At the GGA-PBEsol level, Pt3S4 (Pm-3n, cubic) shows a formation energy of -0.16 eV per atom.
According to GGA-PBEsol, V6PtIn (Pm-3) has a density of states within about 0.4 eV of the Fermi level of 1.242 states/eV per atom.
At the SOGGA level, Sb substituting for Si (site 5 of 5) in Sn3Si5C6Ge2 (P1) (1 in 10) (remark: doubtful: the cells may differ in a second way, such as a distortion that only some of them made, so their differences needn't come from the stated change) shows a density of states within about 0.4 eV of the Fermi level of 0.149 states/eV per atom.
According to WC, a (010)-oriented surface of Cu2GeO3 (Cc, monoclinic) (15.9 Å film) (remark: doubtful: the cells may differ in a second way, such as a distortion that only some of them made, so their differences needn't come from the stated change) has an ionization energy of 5.28 eV.
At the PET-OMat-S (machine-learned potential) level, Hf4Zr3ScAl12 (P1) shows a volume of 18.6 Å³ per atom.
According to r²SCAN, Ni2PdSn4 (P1, triclinic) has a mean distance from Pd to its 8 nearest neighbours of 2.729 Å.
According to SevenNet-0 (machine-learned potential), the neutral point defect Vac_Al (12-fold site) in AgGa4Al3 (P-1, triclinic) (32-atom cell, from the pure elements) has a formation energy of 0.02 eV.
At the PET-OMat-S (machine-learned potential) level, TaWMo2 (Immm, orthorhombic) shows a volume of 16.4 Å³ per atom.
At the GGA-PBEsol level, Au3Al2 (R-3m, rhombohedral) shows a density of states within about 0.4 eV of the Fermi level of 0.324 states/eV per atom.
According to GGA-PBEsol, CaYRhGa (Amm2, orthorhombic) has a volume of 22.5 Å³ per atom.
According to HISS, a (001)-oriented surface of SnS (P2_12_12_1, orthorhombic) (13.9 Å film) has a computed smallest direct gap of 1.851 eV. When bulk SnS (orthorhombic, Pnma) is measured, the smallest direct gap is 1.3 eV (bulk).
According to EAM (force field), Ni2AgAl3 (P3m1, trigonal) (remark: doubtful: it relaxed to a cell whose proportions differ from the given one's by over 8%; without LO-TO splitting) has a highest zone-center phonon of 295 cm⁻¹.
At the GGA-PBEsol level, the (101) surface of Hf5AlPb2 (I4/mcm) (7.4 Å film) shows a density of states within about 0.2 eV of the Fermi level of 0.942 states/eV per atom.
According to B1WC, La2W3O12 (C2/c, monoclinic) has a median energy of the optical transitions of 9.575 eV.
At the WC level, the neutral point defect In_Ag (next to 12 Ag) in Au3Ag5In4 (P3m1, trigonal) (48-atom cell) shows a density of states within about 0.4 eV of the Fermi level of 0.315 states/eV per atom.
At the OFR2 level, the point defect Hf_Ti (site 1 of 3) in Ti3Ta4VC4 (P3m1, trigonal) (1 in 12) (remark: doubtful: it includes the strain energy of another functional's geometry) shows a substitution energy of 0.09 eV.
According to PET-OMAD-S (machine-learned potential), a (101)-oriented surface of Ti5AlSb2 (I4/mcm, tetragonal) (11.5 Å film) has a surface energy of 1.65 J/m².
At the r²SCAN level, a (100)-oriented surface of MnB (Cmcm, orthorhombic) (4.4 Å film) shows a surface energy of 3.33 J/m².
According to LDA, a (010)-oriented surface of NiIn2 (Fddd, orthorhombic) (9.4 Å film) has a work function of 4.20 eV.
At the r²SCAN level, a (110)-oriented surface of MnGa2O4 (C2/m, monoclinic) (5.7 Å film) (remark: not the ground state) shows a surface energy of 0.94 J/m².
According to vdW-DF3-opt2, the point defect Zr_Cu in Pt7Cu (Fm-3m, cubic) (1 in 4) (remark: doubtful) has a density of states within about 0.4 eV of the Fermi level of 1.091 states/eV per atom.
According to HSE06, a (001)-oriented surface of TlZnCl3 (C2/m, monoclinic) (9.7 Å film) has a computed band gap of 5.31 eV.
At the BEEF-vdW level, Pb substituting for Y (8-fold site) in Y5Si3 (P63/mcm) (1 in 30) (remark: doubtful: it includes the strain energy of another functional's geometry) shows a substitution energy of 1.79 eV.
At the HSE06 level, a (11-20)-oriented surface of Ba2PtNi (R3m, rhombohedral) (6.5 Å film) shows a density of states within about 0.2 eV of the Fermi level of 0.488 states/eV per atom, a spin polarisation near the Fermi level of 0.87 % and a largest spin moment on one atom of 0.952 μB.